Calculated properties

wurtzite OZn [P6<sub>3</sub>mc], Na<sub>Zn</sub>-V<sub>O</sub> complex, spin magnetic moments of 1 and 0 μB in charge states 0 and -1, respectively
functional: HSE
remark: one charge is never the lowest (negative U); such values missed their lab check
energy released on relaxing charge state 0 from the equilibrium geometry of charge state -1 to its own: 1.09 eV
Huang–Rhys factor for lattice relaxation after the charge-state change -1 → 0, evaluated in charge state 0: 64
effective harmonic phonon energy of the q = 0 potential energy curve in the 0/-1 configuration coordinate diagram: 14 meV
energy released on relaxing charge state -1 from the equilibrium geometry of charge state 0 to its own: 1.03 eV
Huang–Rhys factor for lattice relaxation after the charge-state change 0 → -1, evaluated in charge state -1: 43
effective harmonic phonon energy of the q = -1 potential energy curve in the 0/-1 configuration coordinate diagram: 21 meV

hexagonal La<sub>2</sub>O<sub>3</sub>, Sn<sub>La</sub> center, M<sub>tot</sub> = 0 μ_B at q = -1, M<sub>tot</sub> = 1 μ_B at q = -2, metastable state at q = -1
functional: DD-r2SCAN
remark: one charge is never the lowest (negative U); from an extrapolated curve; such values missed their lab check
energy released on relaxing charge state -2 from the equilibrium geometry of charge state -1 to its own: 1.60 eV

alpha-Al2O3 [R-3c], As on Al's site, net spin 1 μB at charge -3 and 0 μB at charge -4, in a metastable form at charge -4
functional: DD-r2SCAN
remark: one charge is never the lowest (negative U); an unsure charge correction; such values missed their lab check
energy released on relaxing charge state -3 from the equilibrium geometry of charge state -4 to its own: 1.86 eV
Huang–Rhys factor for lattice relaxation after the charge-state change -4 → -3, evaluated in charge state -3: 45
effective harmonic phonon energy of the q = -3 potential energy curve in the -3/-4 configuration coordinate diagram: 36 meV
energy released on relaxing charge state -4 from the equilibrium geometry of charge state -3 to its own: 1.97 eV
Huang–Rhys factor for lattice relaxation after the charge-state change -3 → -4, evaluated in charge state -4: 43
effective harmonic phonon energy of the q = -4 potential energy curve in the -3/-4 configuration coordinate diagram: 40 meV

zinc-blende CdTe [F-43m], Pb on Cd's site, net spin 1 μB at charge +1 and 0 μB at charge 0
functional: HISS
remark: such values missed their lab check
energy released on relaxing charge state +1 from the equilibrium geometry of charge state 0 to its own: 0.22 eV
Huang–Rhys factor for lattice relaxation after the charge-state change 0 → +1, evaluated in charge state +1: 17
effective harmonic phonon energy of the q = +1 potential energy curve in the +1/0 configuration coordinate diagram: 12 meV
energy released on relaxing charge state 0 from the equilibrium geometry of charge state +1 to its own: 0.25 eV
Huang–Rhys factor for lattice relaxation after the charge-state change +1 → 0, evaluated in charge state 0: 18
effective harmonic phonon energy of the q = 0 potential energy curve in the +1/0 configuration coordinate diagram: 13 meV

zinc-blende GeSi [F-43m], Cu<sub>i</sub> center, ordered alloy, total magnetic moment 0 μB for q = +1 and 1 μB for q = 0
functional: DD-r2SCAN
remark: such values missed their lab check
energy released on relaxing charge state +1 from the equilibrium geometry of charge state 0 to its own: 0.02 eV
Huang–Rhys factor for lattice relaxation after the charge-state change 0 → +1, evaluated in charge state +1: 0.62
effective harmonic phonon energy of the q = +1 potential energy curve in the +1/0 configuration coordinate diagram: 29 meV
energy released on relaxing charge state 0 from the equilibrium geometry of charge state +1 to its own: 0.02 eV
Huang–Rhys factor for lattice relaxation after the charge-state change +1 → 0, evaluated in charge state 0: 0.61
effective harmonic phonon energy of the q = 0 potential energy curve in the +1/0 configuration coordinate diagram: 28 meV

beta-Ga<sub>2</sub>O<sub>3</sub>, N<sub>O</sub>-V<sub>O</sub> complex, 3-fold Ga-coordinated O site (mean distance 1.91 Å) and 4-fold Ga-coordinated O site (mean distance 2.01 Å), total magnetic moment 0 μB for q = +1 and 1 μB for q = 0, metastable configuration for q = +1
functional: HSE
remark: one charge is never the lowest (negative U); from an extrapolated curve; such values missed their lab check
energy released on relaxing charge state 0 from the equilibrium geometry of charge state +1 to its own: 2.54 eV

4H-CSi [P6<sub>3</sub>mc], C<sub>Si</sub>-Mg<sub>Si</sub> complex, Si(h) and Si(k) sites, total magnetization 3 μ_B (q = +1) and 2 μ_B (q = 0)
functional: r²SCAN
remark: the spin is unsure; such values missed their lab check
energy released on relaxing charge state +1 from the equilibrium geometry of charge state 0 to its own: 0.21 eV
Huang–Rhys factor for lattice relaxation after the charge-state change 0 → +1, evaluated in charge state +1: 3.1
effective harmonic phonon energy of the q = +1 potential energy curve in the +1/0 configuration coordinate diagram: 50 meV
energy released on relaxing charge state 0 from the equilibrium geometry of charge state +1 to its own: 0.23 eV
Huang–Rhys factor for lattice relaxation after the charge-state change +1 → 0, evaluated in charge state 0: 3.2
effective harmonic phonon energy of the q = 0 potential energy curve in the +1/0 configuration coordinate diagram: 55 meV

anatase (O<sub>2</sub>Ti), V<sub>Ti</sub> center, M<sub>tot</sub> = 2 μ_B at q = 0, M<sub>tot</sub> = 1 μ_B at q = -1, metastable state at q = -1
functional: DD-r2SCAN
remark: one charge is never the lowest (negative U); such values missed their lab check
energy released on relaxing charge state 0 from the equilibrium geometry of charge state -1 to its own: 1.61 eV
Huang–Rhys factor for lattice relaxation after the charge-state change -1 → 0, evaluated in charge state 0: 54
effective harmonic phonon energy of the q = 0 potential energy curve in the 0/-1 configuration coordinate diagram: 27 meV
effective harmonic phonon energy of the q = -1 potential energy curve in the 0/-1 configuration coordinate diagram: 43 meV

zinc-blende AsGa, O<sub>As</sub>-V<sub>As</sub> complex, M<sub>tot</sub> = 1 μ_B at q = -1, M<sub>tot</sub> = 0 μ_B at q = -2, metastable state at q = -1
functional: HISS
remark: one charge is never the lowest (negative U); the same atoms are lower as another defect; such values missed their lab check
energy released on relaxing charge state -1 from the equilibrium geometry of charge state -2 to its own: 0.54 eV
energy released on relaxing charge state -2 from the equilibrium geometry of charge state -1 to its own: 0.65 eV

c-In<sub>2</sub>O<sub>3</sub>, V<sub>In</sub>-V<sub>O</sub> complex, In site with 6 O ligands, mean bond length 2.19 Å, net spin moment 2 μB when the charge is +3 and 1 μB when it is +2
functional: HSE
remark: the same atoms are lower as another defect; such values missed their lab check
energy released on relaxing charge state +3 from the equilibrium geometry of charge state +2 to its own: 0.89 eV
Huang–Rhys factor for lattice relaxation after the charge-state change +2 → +3, evaluated in charge state +3: 28
effective harmonic phonon energy of the q = +3 potential energy curve in the +3/+2 configuration coordinate diagram: 27 meV
energy released on relaxing charge state +2 from the equilibrium geometry of charge state +3 to its own: 1.09 eV
Huang–Rhys factor for lattice relaxation after the charge-state change +3 → +2, evaluated in charge state +2: 31
effective harmonic phonon energy of the q = +2 potential energy curve in the +3/+2 configuration coordinate diagram: 31 meV

monoclinic HfO<sub>2</sub>, N<sub>O</sub>-Ta<sub>Hf</sub> complex, O site with Hf coordination number 3 and average bond distance 2.08 Å, supercell moment 1 μB for charge +3, 0 μB for charge +2, metastable atomic arrangement for charge +2
functional: HSE
remark: one charge is never the lowest (negative U); the pair isn't bound at some charges; such values missed their lab check
energy released on relaxing charge state +3 from the equilibrium geometry of charge state +2 to its own: 1.30 eV
Huang–Rhys factor for lattice relaxation after the charge-state change +2 → +3, evaluated in charge state +3: 35
effective harmonic phonon energy of the q = +3 potential energy curve in the +3/+2 configuration coordinate diagram: 32 meV
energy released on relaxing charge state +2 from the equilibrium geometry of charge state +3 to its own: 1.29 eV
Huang–Rhys factor for lattice relaxation after the charge-state change +3 → +2, evaluated in charge state +2: 35
effective harmonic phonon energy of the q = +2 potential energy curve in the +3/+2 configuration coordinate diagram: 32 meV

wurtzite GaN [P6<sub>3</sub>mc], Li<sub>Ga</sub>-O<sub>N</sub> complex, spin magnetic moments of 1 and 0 μB in charge states 0 and -1, respectively
functional: HISS
remark: such values missed their lab check
energy released on relaxing charge state 0 from the equilibrium geometry of charge state -1 to its own: 0.85 eV
Huang–Rhys factor for lattice relaxation after the charge-state change -1 → 0, evaluated in charge state 0: 20
effective harmonic phonon energy of the q = 0 potential energy curve in the 0/-1 configuration coordinate diagram: 38 meV
energy released on relaxing charge state -1 from the equilibrium geometry of charge state 0 to its own: 0.96 eV
Huang–Rhys factor for lattice relaxation after the charge-state change 0 → -1, evaluated in charge state -1: 19
effective harmonic phonon energy of the q = -1 potential energy curve in the 0/-1 configuration coordinate diagram: 46 meV

rock-salt MgO, Sn<sub>Mg</sub> center, spin magnetic moments of 0 and 1 μB in charge states +2 and +1, respectively
functional: HSE
remark: one charge is never the lowest (negative U); from an extrapolated curve; such values missed their lab check
energy released on relaxing charge state +1 from the equilibrium geometry of charge state +2 to its own: 1.50 eV
Huang–Rhys factor for lattice relaxation after the charge-state change +2 → +1, evaluated in charge state +1: 19

baddeleyite (O<sub>2</sub>Zr), Au<sub>Zr</sub> center, spin magnetic moments of 0 and 1 μB in charge states -1 and -2, respectively
functional: DD-r2SCAN
remark: such values missed their lab check
energy released on relaxing charge state -1 from the equilibrium geometry of charge state -2 to its own: 1.36 eV
Huang–Rhys factor for lattice relaxation after the charge-state change -2 → -1, evaluated in charge state -1: 27
effective harmonic phonon energy of the q = -1 potential energy curve in the -1/-2 configuration coordinate diagram: 45 meV
energy released on relaxing charge state -2 from the equilibrium geometry of charge state -1 to its own: 1.38 eV
Huang–Rhys factor for lattice relaxation after the charge-state change -1 → -2, evaluated in charge state -2: 31
effective harmonic phonon energy of the q = -2 potential energy curve in the -1/-2 configuration coordinate diagram: 40 meV

zinc-blende SZn [F-43m], P<sub>S</sub> center, spin magnetic moments of 1 and 0 μB in charge states 0 and -1, respectively
functional: HSE
remark: such values missed their lab check
energy released on relaxing charge state 0 from the equilibrium geometry of charge state -1 to its own: 0.39 eV
Huang–Rhys factor for lattice relaxation after the charge-state change -1 → 0, evaluated in charge state 0: 17
effective harmonic phonon energy of the q = 0 potential energy curve in the 0/-1 configuration coordinate diagram: 20 meV
energy released on relaxing charge state -1 from the equilibrium geometry of charge state 0 to its own: 0.53 eV
Huang–Rhys factor for lattice relaxation after the charge-state change 0 → -1, evaluated in charge state -1: 19
effective harmonic phonon energy of the q = -1 potential energy curve in the 0/-1 configuration coordinate diagram: 27 meV

cubic O<sub>3</sub>Y<sub>2</sub>, Bi<sub>Y</sub> center, Y site with 6 O ligands, mean bond length 2.28 Å, net spin moment 0 μB when the charge is +2 and 1 μB when it is +1
functional: HSE
remark: one charge is never the lowest (negative U); such values missed their lab check
energy released on relaxing charge state +2 from the equilibrium geometry of charge state +1 to its own: 1.28 eV
Huang–Rhys factor for lattice relaxation after the charge-state change +1 → +2, evaluated in charge state +2: 21
effective harmonic phonon energy of the q = +2 potential energy curve in the +2/+1 configuration coordinate diagram: 59 meV
energy released on relaxing charge state +1 from the equilibrium geometry of charge state +2 to its own: 1.39 eV
Huang–Rhys factor for lattice relaxation after the charge-state change +2 → +1, evaluated in charge state +1: 24
effective harmonic phonon energy of the q = +1 potential energy curve in the +2/+1 configuration coordinate diagram: 54 meV

argutite (GeO<sub>2</sub>), Ru<sub>Ge</sub> center, spin magnetic moments of 3 and 2 μB in charge states +1 and 0, respectively
functional: HISS
remark: such values missed their lab check
energy released on relaxing charge state +1 from the equilibrium geometry of charge state 0 to its own: 0.78 eV
Huang–Rhys factor for lattice relaxation after the charge-state change 0 → +1, evaluated in charge state +1: 11
effective harmonic phonon energy of the q = +1 potential energy curve in the +1/0 configuration coordinate diagram: 61 meV
energy released on relaxing charge state 0 from the equilibrium geometry of charge state +1 to its own: 0.79 eV
Huang–Rhys factor for lattice relaxation after the charge-state change +1 → 0, evaluated in charge state 0: 11
effective harmonic phonon energy of the q = 0 potential energy curve in the +1/0 configuration coordinate diagram: 62 meV

β-N<sub>4</sub>Si<sub>3</sub>, Ta<sub>i</sub> center, spin magnetic moments of 2 and 3 μB in charge states +3 and +2, respectively
functional: r²SCAN
remark: such values missed their lab check
energy released on relaxing charge state +3 from the equilibrium geometry of charge state +2 to its own: 0.44 eV
Huang–Rhys factor for lattice relaxation after the charge-state change +2 → +3, evaluated in charge state +3: 4.9
effective harmonic phonon energy of the q = +3 potential energy curve in the +3/+2 configuration coordinate diagram: 71 meV
energy released on relaxing charge state +2 from the equilibrium geometry of charge state +3 to its own: 0.45 eV
Huang–Rhys factor for lattice relaxation after the charge-state change +3 → +2, evaluated in charge state +2: 4.9
effective harmonic phonon energy of the q = +2 potential energy curve in the +3/+2 configuration coordinate diagram: 71 meV

diamond cubic Si, Au<sub>Si</sub> center
functional: HSE
remark: unreliable, as a larger cell changes the relaxation energy greatly
reorganization energy for hole capture by the q = -1 defect: 0.14 eV

zinc-blende GaP [F-43m], V<sub>P</sub> center, spin magnetic moments of 1 and 0 μB in charge states +2 and +1, respectively
functional: DD-r2SCAN
remark: one charge is never the lowest (negative U); from an extrapolated curve; such values missed their lab check
energy released on relaxing charge state +2 from the equilibrium geometry of charge state +1 to its own: 0.67 eV
Huang–Rhys factor for lattice relaxation after the charge-state change +1 → +2, evaluated in charge state +2: 64

sphalerite TeZn, H<sub>i</sub> center, spin magnetic moments of 0 and 1 μB in charge states +1 and 0, respectively
functional: HISS
remark: one charge is never the lowest (negative U); such values missed their lab check
energy released on relaxing charge state +1 from the equilibrium geometry of charge state 0 to its own: 0.82 eV
Huang–Rhys factor for lattice relaxation after the charge-state change 0 → +1, evaluated in charge state +1: 36
effective harmonic phonon energy of the q = +1 potential energy curve in the +1/0 configuration coordinate diagram: 22 meV
energy released on relaxing charge state 0 from the equilibrium geometry of charge state +1 to its own: 0.80 eV
Huang–Rhys factor for lattice relaxation after the charge-state change +1 → 0, evaluated in charge state 0: 35
effective harmonic phonon energy of the q = 0 potential energy curve in the +1/0 configuration coordinate diagram: 22 meV

alpha-quartz O<sub>2</sub>Si [P3<sub>2</sub>21], P<sub>Si</sub>-Sn<sub>Si</sub> complex, spin magnetic moments of 0 and 1 μB in charge states +1 and 0, respectively
functional: DD-r2SCAN
remark: such values missed their lab check
energy released on relaxing charge state +1 from the equilibrium geometry of charge state 0 to its own: 2.37 eV
energy released on relaxing charge state 0 from the equilibrium geometry of charge state +1 to its own: 2.03 eV

antiferrodistortive O<sub>3</sub>SrTi, Co<sub>Ti</sub> center, M<sub>tot</sub> = 3 μ_B at q = 0, M<sub>tot</sub> = 4 μ_B at q = -1, metastable state at q = 0
functional: DD-r2SCAN
remark: depends on the cell's size; may include a distortion of the host itself; from an extrapolated curve; such values missed their lab check
energy released on relaxing charge state 0 from the equilibrium geometry of charge state -1 to its own: 1.14 eV
Huang–Rhys factor for lattice relaxation after the charge-state change -1 → 0, evaluated in charge state 0: 26

wurtzite AlN [P6<sub>3</sub>mc], Sc<sub>Al</sub>-H<sub>i</sub> complex, spin magnetic moments of 1 and 0 μB in charge states 0 and -1, respectively
functional: HSE
remark: one charge is never the lowest (negative U); such values missed their lab check
energy released on relaxing charge state 0 from the equilibrium geometry of charge state -1 to its own: 1.03 eV
Huang–Rhys factor for lattice relaxation after the charge-state change -1 → 0, evaluated in charge state 0: 16
effective harmonic phonon energy of the q = 0 potential energy curve in the 0/-1 configuration coordinate diagram: 60 meV
energy released on relaxing charge state -1 from the equilibrium geometry of charge state 0 to its own: 1.31 eV
Huang–Rhys factor for lattice relaxation after the charge-state change 0 → -1, evaluated in charge state -1: 18
effective harmonic phonon energy of the q = -1 potential energy curve in the 0/-1 configuration coordinate diagram: 69 meV

BN [F-43m], interstitial B, net spin 1 μB at charge +2 and 0 μB at charge +1
functional: HSE
remark: one charge is never the lowest (negative U); such values missed their lab check
energy released on relaxing charge state +2 from the equilibrium geometry of charge state +1 to its own: 1.23 eV
energy released on relaxing charge state +1 from the equilibrium geometry of charge state +2 to its own: 2.65 eV

AlSb [F-43m], C<sub>i</sub> center
functional: DD-RSH-CAM
remark: a lower state may be missing; a charge may not be stable; unreliable, as a larger cell changes the relaxation energy greatly; this method missed its lab check on levels
reorganization energy for hole capture by the q = -1 defect: 0.38 eV

zircon-type O<sub>4</sub>SiZr, V<sub>O</sub> center, spin magnetic moments of 0 and 1 μB in charge states 0 and -1, respectively
functional: HSE
remark: from an extrapolated curve; such values missed their lab check
energy released on relaxing charge state -1 from the equilibrium geometry of charge state 0 to its own: 0.76 eV
Huang–Rhys factor for lattice relaxation after the charge-state change 0 → -1, evaluated in charge state -1: 15

rutile O<sub>2</sub>Sn, Cr<sub>Sn</sub> center, spin magnetic moments of 1 and 2 μB in charge states +1 and 0, respectively
functional: HSE
remark: the spin is unsure; such values missed their lab check
energy released on relaxing charge state +1 from the equilibrium geometry of charge state 0 to its own: 0.72 eV
Huang–Rhys factor for lattice relaxation after the charge-state change 0 → +1, evaluated in charge state +1: 15
effective harmonic phonon energy of the q = +1 potential energy curve in the +1/0 configuration coordinate diagram: 38 meV
energy released on relaxing charge state 0 from the equilibrium geometry of charge state +1 to its own: 0.82 eV
Huang–Rhys factor for lattice relaxation after the charge-state change +1 → 0, evaluated in charge state 0: 17
effective harmonic phonon energy of the q = 0 potential energy curve in the +1/0 configuration coordinate diagram: 41 meV

CaF<sub>2</sub> [Fm-3m], Y<sub>Ca</sub> center, spin magnetic moments of 0 and 1 μB in charge states +1 and 0, respectively
functional: r²SCAN
remark: one charge is never the lowest (negative U); such values missed their lab check
energy released on relaxing charge state +1 from the equilibrium geometry of charge state 0 to its own: 1.68 eV
Huang–Rhys factor for lattice relaxation after the charge-state change 0 → +1, evaluated in charge state +1: 38
effective harmonic phonon energy of the q = +1 potential energy curve in the +1/0 configuration coordinate diagram: 39 meV
effective harmonic phonon energy of the q = 0 potential energy curve in the +1/0 configuration coordinate diagram: 36 meV
FWHM at 0 K of the luminescence from hole capture by a centre of charge 0: 0.66 eV

C [Fd-3m], N<sub>C</sub>-V<sub>C</sub> complex, spin magnetic moments of 1 and 2 μB in charge states 0 and -1, respectively
functional: DD-r2SCAN
remark: may be a broken-symmetry spin state; such values missed their lab check
energy released on relaxing charge state 0 from the equilibrium geometry of charge state -1 to its own: 0.12 eV
Huang–Rhys factor for lattice relaxation after the charge-state change -1 → 0, evaluated in charge state 0: 1.4
effective harmonic phonon energy of the q = 0 potential energy curve in the 0/-1 configuration coordinate diagram: 86 meV
energy released on relaxing charge state -1 from the equilibrium geometry of charge state 0 to its own: 0.11 eV
Huang–Rhys factor for lattice relaxation after the charge-state change 0 → -1, evaluated in charge state -1: 1.3
effective harmonic phonon energy of the q = -1 potential energy curve in the 0/-1 configuration coordinate diagram: 83 meV

GaInO<sub>4</sub>Zn [P2/m], Ga<sub>Zn</sub>-V<sub>In</sub> complex, cation-ordered model, 6-fold O-coordinated In site, mean neighbour distance 2.19 Å, spin moment 2 μB at charge +2 and 1 μB at charge +1
functional: HISS
remark: the same atoms are lower as another defect; such values missed their lab check
energy released on relaxing charge state +2 from the equilibrium geometry of charge state +1 to its own: 1.26 eV
Huang–Rhys factor for lattice relaxation after the charge-state change +1 → +2, evaluated in charge state +2: 39
effective harmonic phonon energy of the q = +2 potential energy curve in the +2/+1 configuration coordinate diagram: 29 meV
energy released on relaxing charge state +1 from the equilibrium geometry of charge state +2 to its own: 1.36 eV
Huang–Rhys factor for lattice relaxation after the charge-state change +2 → +1, evaluated in charge state +1: 37
effective harmonic phonon energy of the q = +1 potential energy curve in the +2/+1 configuration coordinate diagram: 33 meV

Cu<sub>2</sub>O [Pn-3m], Zn<sub>Cu</sub> center, spin magnetic moments of 0 and 1 μB in charge states +1 and 0, respectively
functional: HISS
remark: such values missed their lab check
energy released on relaxing charge state +1 from the equilibrium geometry of charge state 0 to its own: 0.47 eV
Huang–Rhys factor for lattice relaxation after the charge-state change 0 → +1, evaluated in charge state +1: 44
effective harmonic phonon energy of the q = +1 potential energy curve in the +1/0 configuration coordinate diagram: 10 meV
energy released on relaxing charge state 0 from the equilibrium geometry of charge state +1 to its own: 0.42 eV
Huang–Rhys factor for lattice relaxation after the charge-state change +1 → 0, evaluated in charge state 0: 25
effective harmonic phonon energy of the q = 0 potential energy curve in the +1/0 configuration coordinate diagram: 16 meV